We ran r²SCAN on Nb2Ru3In2 (R-3m) and found that its calculated band gap is 0.00 eV. We ran r2SCAN+U on Ba2SrY2Cu2PtO10 (C2/m) and found that its nearest neighbours (Cu–O) is 1.93 Å, its nearest neighbours (Pt–O) is 2.01 Å, its nearest neighbours (Y–O) is 2.24 Å, its nearest neighbours (Ba–O) is 2.49 Å and its nearest neighbours (Sr–O) is 2.61 Å. We ran r2SCAN+rVV10 on Y4Bi2AsSe (P2/m) and found that its interband ε2 (3 eV) is 12 and its interband ε2 (5 eV) is 9.1. We ran r²SCAN on TbDyO2Se (P3m1) and found that its electron mass (in the ab plane) is 0.57 m_e and its electron mass (along c) is 0.79 m_e. We ran r2SCAN+rVV10 on C8H10Cl2MnN4O2 (C2/c) and found that its volume is 10.6 Å³/atom. When Ca3AlSb3 (Cmce) is calculated with r2SCAN+rVV10, the nearest neighbours (Al–Sb) is 2.64 Å, the nearest neighbours (Ca–Al) is 3.15 Å and the nearest neighbours (Ca–Sb) is 3.15 Å. We ran r²SCAN on CaRuBO5 (C2/c) and found that its formation energy is -2.15 eV/atom. We ran r2SCAN + SOC on SrMgF4 (Cmc2_1) and found that its valence spin splitting is 6 meV and its conduction spin splitting is 0.00 meV. When Ti2PdAl8 (P4/mmm) is calculated with r²SCAN, the mean Bader basin volume (Ti) is 12.3 Å³, the mean Bader basin volume (Pd) is 32.4 Å³ and the mean Bader basin volume (Al) is 14.8 Å³. We ran r²SCAN on TlCu7S4 (P4/n) and found that its electron density of states mass is 0.35 m_e, its effective density of conduction states at 300 K is 5.3e+18 per cm³, its distance to the next conduction band is 0.22 eV, its hole mass is 1.2 m_e, its hole density of states mass is 4.6 m_e and its effective density of valence states at 300 K is 2.5e+20 per cm³. When Mo2Pd8Cu (C2/m) is calculated with r²SCAN, the volume is 14.7 Å³/atom. We ran r²SCAN on CaHfTaIr2 (I-4m2) and found that its states at the Fermi level per eV per atom of its element (Ca 3d) is 0.31, its states at the Fermi level per eV per atom of its element (Hf 5d) is 0.63, its states at the Fermi level per eV per atom of its element (Ta 5d) is 0.91 and its states at the Fermi level per eV per atom of its element (Ir 5d) is 0.20. When ordered LaTe0.5Se0.125S0.375 (R-3m) is calculated with r2SCAN+rVV10, the electrons per atom (filled shells, La 5d) is 2.1, the electrons per atom (filled shells, La 4f) is 0.2, the band centre from the Fermi level (filled shells, La 4f) is -2.31 eV, the electrons per atom (filled shells, Te 5s) is 1.6, the band centre from the Fermi level (filled shells, Te 5s) is -12.05 eV and the electrons per atom (filled shells, Te 5p) is 4.4. When Ti3MnRu4 (P4/mmm) is calculated with r²SCAN, the field gradient Vzz (Mn) is 0.28 ×10²¹ V/m², the field gradient's asymmetry (Mn) is 0.88, the quadrupole coupling size (Mn) is 2.23 MHz and the highest NQR line (Mn) is 0.602 MHz. We ran r²SCAN on CaNi6Si4 (P-6m2) and found that its mean Bader charge (Ca) is 1.34 e, its mean Bader charge (Ni) is -0.36 e and its mean Bader charge (Si) is 0.20 e. When NaLi2Cl3 (I4/mmm) is calculated with r²SCAN, the electron effective mass is 0.46 m_e. We ran r²SCAN on Ti3Nb2MoB4 (Amm2) and found that its electrons per atom (filled shells, Ti 3d) is 2.8, its band centre from the Fermi level (filled shells, Ti 3d) is -1.58 eV, its electrons per atom (filled shells, Nb 4d) is 4.2, its band centre from the Fermi level (filled shells, Nb 4d) is -2.39 eV, its electrons per atom (filled shells, Mo 4d) is 5.2 and its band centre from the Fermi level (filled shells, Mo 4d) is -2.57 eV. We ran r²SCAN on La2NiPt4As3 (P-4m2) and found that its electrons per atom (filled shells, Pt 5d) is 8.9, its band centre from the Fermi level (filled shells, Pt 5d) is -3.79 eV, its electrons per atom (filled shells, As 4s) is 1.6, its band centre from the Fermi level (filled shells, As 4s) is -12.15 eV, its electrons per atom (filled shells, As 4p) is 3.5 and its band centre from the Fermi level (filled shells, As 4p) is -4.61 eV. We ran r²SCAN on Ba3Zn2Si2 (C2/m) and found that its formation energy is -0.35 eV/atom. When FeSc2NpO8 (Cmmm) is calculated with r2SCAN+U shifted to the HSE06 gap, the refractive index at long wavelengths is 2.29, the electronic permittivity is 5.22, the refractive index at 589 nm is 2.43, the birefringence at long wavelengths is 0.247, the birefringence at 589 nm is 0.283 and the onset of direct absorption at 1 per μm is 2.54 eV. When TiTaAl6 (P4/mmm) is calculated with r²SCAN, the mean interband ε2 from 800 to 2500 nm is 20. When LaFeN2 (P3_121) is calculated with r²SCAN, the shear modulus is 64.4 GPa, the Young's modulus is 167 GPa, the Poisson ratio is 0.30, the density is 6.26 g/cm³, the hydrostatic bulk modulus is 136 GPa and the universal anisotropy index is 0.03. When Y3Co2Ni7 (R-3m) is calculated with r2SCAN + SOC, the magnetic anisotropy constant is 1.57 MJ/m³, the magnetic anisotropy energy is 0.84 meV per magnetic atom, the magnetic anisotropy field is 13 T, the magnetic hardness parameter is 4.45, the bound on the energy product is 20 kJ/m³ and the spin magnetisation is 0.32 T. When Cs4LiNp3O12 (Immm) is calculated with r²SCAN, the magnetic moment is 0.00 μB/atom. We ran r2SCAN+rVV10 on La6GeSb2 (Amm2) and found that its nearest neighbours (La–Ge) is 3.08 Å, its nearest neighbours (La–Sb) is 3.30 Å and its nearest neighbours (La–La) is 3.39 Å. When CaCuPuS3 (Cmcm) is calculated with r²SCAN, the electrons per atom (filled shells, Cu 3d) is 9.7, the band centre from the valence band top (filled shells, Cu 3d) is -2.76 eV, the electrons per atom (filled shells, Pu 6d) is 2.2, the electrons per atom (filled shells, Pu 5f) is 5.3, the band centre from the valence band top (filled shells, Pu 5f) is -0.86 eV and the electrons per atom (filled shells, S 3p) is 4.8. We ran r2SCAN+U+rVV10 on PbInCrCl6 (P312) and found that its electrons per atom (filled shells, Pb 6s) is 2.0, its band centre from the valence band top (filled shells, Pb 6s) is -6.66 eV, its electrons per atom (filled shells, Pb 6p) is 1.2, its electrons per atom (filled shells, In 5s) is 1.9, its band centre from the valence band top (filled shells, In 5s) is -1.89 eV and its electrons per atom (filled shells, In 5p) is 0.7. We ran r2SCAN+rVV10 on VMo3Se8 (P-6m2) and found that its electrons per atom (filled shells, V 3d) is 3.8, its band centre from the Fermi level (filled shells, V 3d) is -2.49 eV, its electrons per atom (filled shells, Mo 4d) is 5.2, its band centre from the Fermi level (filled shells, Mo 4d) is -2.99 eV, its electrons per atom (filled shells, Se 4p) is 4.2 and its band centre from the Fermi level (filled shells, Se 4p) is -3.48 eV. When the 193Ir Mössbauer effect in NaLiIrCl6 (P-31c) is calculated with r²SCAN, the isomer shift against Ir metal (Ir) is -1.17 mm/s. We ran r²SCAN on SrPt2InSn (P2_1/m) and found that its resistivity times mean free path along worst axis is 26.6 ×10⁻¹⁶ Ω m². When Ca6Al7 (R-3m) is calculated with r²SCAN, the resistivity times mean free path along worst axis is 41.4 ×10⁻¹⁶ Ω m². We ran r²SCAN on Ba3ZnIr2O9 (P6_3/mmc) and found that its elastic constant (C11) is 197 GPa, its elastic constant (C12) is 89.5 GPa, its elastic constant (C13) is 76.6 GPa, its elastic constant (C33) is 246 GPa and its elastic constant (C44) is 34.9 GPa.